Ti3TaSi4 (Pmmm, No. 47), [001] axis strained uniaxially by -3.6%
functional: MACE-MPA-0 (machine-learned potential)
elastic strain energy: 6.998 meV/atom
stress along the uniaxial loading direction (positive for tension): -3.947 GPa